Calculated properties

When Sr$_{2}$CrNbO$_{6}$ (space group No. 12) is calculated with r2SCAN+U and HSE06, the high-frequency dielectric constant ε$_{∞}$ is 4.70, the phonon contribution to the static permittivity is 18.5, the index of refraction (n) is 2.17, the Δn is 0.010, the reflectance in the transparent region below the gap is 0.136 and the high-frequency polarizability α$_{∞}$ is 16.2 Å³ per formula unit. We ran HSE06 + spin-orbit coupling on electrons in GeSb4S7 (space group P21/m) and found that its Seebeck coefficient S at T = 600 K and doping concentration 1e+18 cm⁻³ is -534 μV K⁻¹, its Seebeck coefficient S at T = 600 K and doping concentration 1e+19 cm⁻³ is -337 μV K⁻¹, its Seebeck coefficient S at T = 600 K and doping concentration 1e+20 cm⁻³ is -150 μV K⁻¹ and its Seebeck coefficient S at T = 600 K and doping concentration 1e+21 cm⁻³ is -47 μV K⁻¹. When HoCuPb (space group No. 186) is calculated with r2SCAN + spin-orbit coupling (remark: The undoped crystal's own electrons and holes change the coefficient by 10 μV/K or more up to 10²⁰ per cm³ at 300 K, up to 10²⁰ at 600 K and up to 10²¹ at 900 K, and the second set's often at heavier doping and lower temperature too. Those values, of which some even have their sign reversed, hang on the overlap, and on giving electrons and holes the same relaxation time. r2SCAN can close a real gap. In the DFT code and without spin-orbit coupling, HSE06 gives these bands no gap), the intrinsic carrier concentration n$_{i}$ at T = 300 K is 4.3e+20 cm⁻³, the intrinsic carrier concentration n$_{i}$ at T = 600 K is 4.6e+20 cm⁻³ and the intrinsic carrier concentration n$_{i}$ at T = 900 K is 5.1e+20 cm⁻³. We ran r2SCAN and HSE06 on Sr3O2(AsO4) (space group Cmc21) and found that its frequency of the highest polar LO mode is 827 cm-1. We ran r2SCAN+rVV10 on MnAl2Te4 (space group I-42m) and found that its axial thermal expansivity (1/a)(da/dT) at 300 K is 6.6 10⁻⁶/K, its α$_{b}$ (300 K) is 6.6 10⁻⁶/K and its coefficient of thermal expansion (CTE) in the c direction at 300 K is 9.1 10⁻⁶/K. When conduction-band electrons in C$_{12}$H$_{21}$N$_{2}$NaS (space group No. 2) is calculated with r2SCAN + spin-orbit coupling (remark: The electrons are so heavy that they may hop rather than move in bands, which the calculation assumes), the Seebeck coefficient S at T = 300 K and doping concentration 1e+18 cm⁻³ is -698 μV K⁻¹, the Seebeck coefficient S at T = 300 K and doping concentration 1e+19 cm⁻³ is -500 μV K⁻¹, the Seebeck coefficient S at T = 300 K and doping concentration 1e+20 cm⁻³ is -300 μV K⁻¹ and the Seebeck coefficient S at T = 300 K and doping concentration 1e+21 cm⁻³ is -84 μV K⁻¹. When CaAg$_{2}$SiTe$_{4}$ (space group No. 121) is calculated with HSE06 + spin-orbit coupling, the intrinsic carrier concentration n$_{i}$ at T = 900 K is 7.7e+14 cm⁻³. When Sr$_{2}$ScPd$_{7}$P$_{3}$ (space group No. 119) is calculated with DFT-r2SCAN, the electron–phonon coupling constant λ is 0.30, the partial λ of the lowest three phonon branches relative to λ$_{tot}$ is 18 %, the superconducting T$_{c}$ is 0.00 K, the anisotropic superconducting transition temperature is 0.00 K, the renormalized Sommerfeld coefficient γ$_{0}$(1 + λ$_{ep}$) is 14 mJ/(K² mol of formula units) and the total density of states at E$_{F}$ (spin up + spin down) is 0.35 per eV per atom.